Task: estimate the HSE06+D3(BJ) result for diphosphorus trisulfide in Pnma, no. 62.
Answer: calculated band gap 1.2 eV

Task: estimate the r2SCAN result for Br2 I4 Rb2 Th1 in C2/m, no. 12 (on the lattice of Cs2ThBr2I4).
Answer: calculated band gap 3.7 eV

Q: What does PET-MAD-S 1.6 (machine-learned potential) give for Cd1 Pd2 Pt1 in P4/mmm, no. 123?
A: The lowest optical phonon at the zone centre (negative if imaginary) is 116.8 cm⁻¹.

Q: What does r²SCAN+D3(BJ) give for KHCl2 in I4/mcm (remark: without LO-TO splitting)?
A: The top optical phonon is 892 cm-1.